Computed values

With scalar-relativistic MP2, we obtain for the isolated neutral Re–Au diatomic system (lowest-energy electronic solution found, head-on encounter, energy as E$_{CM}$) (remark: not checked against measurements; lacks spin-orbit coupling, which matters here) a minimum internuclear distance at a collision energy of 1 eV of 2.032 Å, a minimum internuclear distance at a collision energy of 30 eV of 1.516 Å, a minimum internuclear distance at a collision energy of 100 eV of 1.249 Å and a minimum internuclear distance at a collision energy of 300 eV of 1.014 Å. With scalar-relativistic Hartree-Fock, we obtain for the isolated neutral Cl–Pt diatomic system (lowest-energy electronic solution found, head-on encounter, energy as E$_{CM}$) (remark: not checked against measurements) a minimum internuclear distance at a collision energy of 300 eV of 0.839 Å, a minimum internuclear distance at a collision energy of 1000 eV of 0.604 Å and a minimum internuclear distance at a collision energy of 3000 eV of 0.4256 Å. Calculations on the isolated neutral Br–Mo diatomic system (lowest-energy electronic solution found, head-on encounter, energy as E$_{CM}$) with scalar-relativistic r2SCAN (remark: not checked against measurements) yield a minimum internuclear distance at a collision energy of 1000 eV of 0.633 Å and a minimum internuclear distance at a collision energy of 3000 eV of 0.4562 Å. With scalar-relativistic PBE0, we obtain for the isolated neutral C–V diatomic system (lowest-energy electronic solution found, head-on encounter, energy as E$_{CM}$) (remark: not checked against measurements) a minimum internuclear distance at a collision energy of 1 eV of 1.213 Å, a minimum internuclear distance at a collision energy of 3 eV of 1.162 Å, a minimum internuclear distance at a collision energy of 10 eV of 1.050 Å, a minimum internuclear distance at a collision energy of 30 eV of 0.899 Å, a minimum internuclear distance at a collision energy of 100 eV of 0.704 Å and a minimum internuclear distance at a collision energy of 300 eV of 0.522 Å. Calculations on an isolated pair of neutral Fe and In atoms (lowest electronic state found, head-on collision, by centre-of-mass energy) with scalar-relativistic LDA (remark: not checked against measurements) yield a minimum internuclear distance at a collision energy of 1 eV of 1.863 Å, a minimum internuclear distance at a collision energy of 3 eV of 1.764 Å, a minimum internuclear distance at a collision energy of 10 eV of 1.582 Å, a minimum internuclear distance at a collision energy of 30 eV of 1.356 Å, a minimum internuclear distance at a collision energy of 100 eV of 1.089 Å and a minimum internuclear distance at a collision energy of 300 eV of 0.838 Å. Calculations on the isolated neutral Rb–Sr diatomic system (lowest-energy electronic solution found, head-on encounter, energy as E$_{CM}$) with scalar-relativistic LDA (remark: not checked against measurements) yield a minimum internuclear distance at a collision energy of 1000 eV of 0.632 Å and a minimum internuclear distance at a collision energy of 3000 eV of 0.4505 Å. Calculations on the isolated neutral He–Zn diatomic system (lowest-energy electronic solution found, head-on encounter, energy as E$_{CM}$) with scalar-relativistic LDA (remark: not checked against measurements) yield a minimum internuclear distance at a collision energy of 1000 eV of 0.2253 Å and a minimum internuclear distance at a collision energy of 3000 eV of 0.126 Å. With scalar-relativistic CCSD(T), we obtain for the isolated neutral B–N diatomic system (lowest-energy electronic solution found, head-on encounter, energy as E$_{CM}$) (remark: not checked against measurements) a minimum internuclear distance at a collision energy of 1 eV of 0.988 Å, a minimum internuclear distance at a collision energy of 3 eV of 0.950 Å, a minimum internuclear distance at a collision energy of 10 eV of 0.861 Å, a minimum internuclear distance at a collision energy of 30 eV of 0.727 Å, a minimum internuclear distance at a collision energy of 100 eV of 0.522 Å and a minimum internuclear distance at a collision energy of 300 eV of 0.3313 Å. Calculations on the isolated neutral Co–Rh diatomic system (lowest-energy electronic solution found, head-on encounter, energy as E$_{CM}$) with scalar-relativistic r2SCAN (remark: not checked against measurements; r2SCAN's free Co atom has a configuration that isn't the lowest in CCSD(T)) yield a minimum internuclear distance at a collision energy of 1 eV of 1.653 Å, a minimum internuclear distance at a collision energy of 3 eV of 1.583 Å, a minimum internuclear distance at a collision energy of 10 eV of 1.434 Å, a minimum internuclear distance at a collision energy of 30 eV of 1.248 Å, a minimum internuclear distance at a collision energy of 100 eV of 1.017 Å and a minimum internuclear distance at a collision energy of 300 eV of 0.806 Å. With scalar-relativistic MP2, we obtain for the isolated neutral Sr–Ba diatomic system (lowest-energy electronic solution found, head-on encounter, energy as E$_{CM}$) (remark: not checked against measurements) a minimum internuclear distance at a collision energy of 3000 eV of 0.4999 Å. Calculations on the isolated neutral Tl–Pb diatomic system (lowest-energy electronic solution found, head-on encounter, energy as E$_{CM}$) with scalar-relativistic r2SCAN (remark: not checked against measurements; lacks spin-orbit coupling, which matters here) yield a minimum internuclear distance at a collision energy of 1 eV of 2.213 Å, a minimum internuclear distance at a collision energy of 3 eV of 2.086 Å, a minimum internuclear distance at a collision energy of 10 eV of 1.861 Å, a minimum internuclear distance at a collision energy of 30 eV of 1.617 Å and a minimum internuclear distance at a collision energy of 100 eV of 1.337 Å. With scalar-relativistic ωB97M-V, we obtain for an isolated pair of neutral V and Cd atoms (lowest electronic state found, head-on collision, by centre-of-mass energy) (remark: not checked against measurements) a minimum internuclear distance at a collision energy of 1000 eV of 0.604 Å and a minimum internuclear distance at a collision energy of 3000 eV of 0.4198 Å.